Simulation summary

Calculations on the (101) face of CuO (cupric oxide) (P42/mmc) (t_film = 10.1 Å) with DFT (r2SCAN) yield an average DOS within approximately ±0.2 eV of the Fermi level of 0.578 states/eV per atom.
With r2SCAN+rVV10, we obtain for a 2D sheet of H2 Mg4 O5 (P-3m1) (N = 2 layers) an ionization energy of 3.88 eV.
With DFT (r2SCAN), we obtain for a (010)-oriented Mo2 W3 surface (Fmmm) (t_film = 4.5 Å) (remark: doubtful: it includes the strain energy of another functional's geometry) a γ_surf of 3.17 J m⁻².
With DFT (r2SCAN), we obtain for the (110) surface of MgTe (F-43m) (4.6 Å film) an ionization energy of 6.26 eV.
Calculations on Au1 Hf4 Zn1 (C2/m) with DFT (r2SCAN) (remark: doubtful: it includes the strain energy of another functional's geometry) yield a formation energy from the elements of -0.34 eV/atom.
Calculations on a 2D sheet of 3R-MoSSe (N = 2 layers) with PBE+D3(BJ) (remark: doubtful) yield an ionization energy of 4.40 eV.
With DFT-PBEsol, we obtain for In2VPO8 (Amm2) a CBM effective mass of 0.52 m0.
Calculations on a (11-20)-oriented Ga1 N2 Sc1 surface (P3m1) (t_film = 6.7 Å) with DFT (LDA) yield an ionization energy of 4.73 eV.